Simulation summary

When the Mg–P complex (Mg(In)–P(In)) in zinc-blende InP (charge 0, spin 1/2, about C1 symmetry, nucleus: P with 3 P at 2.23 to 2.27 Å, part of the defect, 2.64 Å from the atom with the most spin) is calculated with DD-PBE0 on HSE06 geometries, the atomic spin population (Voronoi partitioning) is 0.165 electrons.

When the F–Sc complex (F(C)–Sc(Si)) in 4H-SiC (P63mc) (4H polytype, charge -1, spin 1/2, on the hexagonal site of Si and the quasi-cubic site of C, about Cs symmetry, nucleus: Si with 3 C at 1.87 to 1.94 Å, 2.84 Å from the atom with the most spin, mean of 2 alike) is calculated with DD-PBE0 on HSE06 geometries, the atomic spin population (Voronoi partitioning) is 0.191 electrons.

When a vanadium-on-Hf substitution in tetragonal HfSiO4 (I41/amd) (charge -1, spin 1, about Cs symmetry, nucleus: V with 7 O at 2.01 to 2.28 Å, part of the defect and with the most spin) is calculated with DD-PBE0 on HSE06 geometries, the atomic spin population (Voronoi partitioning) is 1.898 electrons.

When the B–Ge complex (B(Si)–Ge(Si)) in beta-Si3N4 (charge 0, spin 1/2, about Cs symmetry, nucleus: Si with 4 N at 1.72 to 1.74 Å, 3.5 Å from the atom with the most spin, mean of 2 alike) is calculated with r²SCAN on HSE06 geometries, the atomic spin population (Voronoi partitioning) is 0.000 electrons.

We ran r²SCAN on HSE06 geometries on substitutional Ag (Ag(C)) in cubic diamond (C) (charge -2, spin 1/2, about Cs symmetry, nucleus: C with 3 C at 1.47 to 1.49 Å and 1 Ag at 1.90 Å, 3.05 Å from the atom with the most spin, mean of 2 alike) and found that its atomic spin population (Voronoi partitioning) is 0.068 electrons.

We ran HSE06 on Te on P's site next to a vacancy of Ga in zinc-blende GaP (F-43m) (charge -1, spin 1/2, about Cs symmetry, nucleus: P with 4 Ga at 2.36 to 2.38 Å, 3.79 Å from the atom with the most spin, mean of 2 alike) and found that its atomic spin population (Voronoi partitioning) is 0.044 electrons, its l = 0 projected spin population in the atom's PAW sphere is 0.002 electrons and its N_p↑ − N_p↓ in the atom's PAW sphere is 0.027 electrons.

We ran HSE06 on the La–Mg complex (La(Hf)–Mg(Hf)) in o-HfO2 (Pca21) (charge 0, spin 1/2, about C1 symmetry, nucleus: Hf with 7 O at 2.05 to 2.22 Å, 2.17 Å from the atom with the most spin) (remark: the electron may be partly the host's own) and found that its atomic spin population (Voronoi partitioning) is -0.013 electrons, its l = 0 projected spin population in the atom's PAW sphere is -0.001 electrons, its N_p↑ − N_p↓ in the atom's PAW sphere is -0.001 electrons and its N_d↑ − N_d↓ in the atom's PAW sphere is -0.014 electrons.

We ran DD-PBE0 on HSE06 geometries on the As–vacancy complex (As(Ge)–V(Ge)) in diamond-cubic Ge (Fd-3m) (at the measured lattice, charge 0, spin 1/2, about Cs symmetry, nucleus: Ge with 4 Ge at 2.44 to 2.47 Å, 4.19 Å from the atom with the most spin, mean of 2 alike) (remark: probably depends on the cell's size; sensitive to the k-mesh) and found that its atomic spin population (Voronoi partitioning) is 0.034 electrons.

When the Y–Y complex (Y(Al)–Y(Al)) in w-AlN (charge -1, spin 1/2, about Cs symmetry, nucleus: Al with 4 N at 1.79 to 1.92 Å, 3.28 Å from the atom with the most spin) is calculated with HSE06, the atomic spin population (Voronoi partitioning) is 0.004 electrons, the l = 0 projected spin population in the atom's PAW sphere is 0.001 electrons, the N_p↑ − N_p↓ in the atom's PAW sphere is 0.001 electrons and the N_d↑ − N_d↓ in the atom's PAW sphere is 0.001 electrons.

When the Ga–Ga complex (Ga(Si)–Ga(Si)) in zinc-blende Si0.5Ge0.5 (an ordered alloy, charge -1, spin 1/2, about C2v symmetry, nucleus: Ga with 4 Ge at 2.42 to 2.45 Å, part of the defect, 2.44 Å from the atom with the most spin, mean of 2 alike) is calculated with DD-PBE0 on HSE06 geometries (remark: the cell is far too small for this state), the atomic spin population (Voronoi partitioning) is 0.042 electrons.

When Ga on In's site next to N on O's site in bixbyite In2O3 (Ia-3) (charge 0, spin 1/2, on the In site with 6 O at a mean 2.19 Å, about C1 symmetry, nucleus: In with 6 O at 2.13 to 2.23 Å, 4.19 Å from the atom with the most spin) is calculated with HSE06, the atomic spin population (Voronoi partitioning) is 0.000 electrons and the l = 0 projected spin population in the atom's PAW sphere is -0.001 electrons.

When an Au-on-Ga substitution (Au(Ga)) in zinc-blende GaAs (F-43m) (charge 0, spin 1, about C3v symmetry, nucleus: As with 4 Ga at 2.45 to 2.47 Å, 6.19 Å from the atom with the most spin, mean of 6 alike) is calculated with r²SCAN on HSE06 geometries (remark: the ground state is unsure; sensitive to the k-mesh), the atomic spin population (Voronoi partitioning) is 0.042 electrons.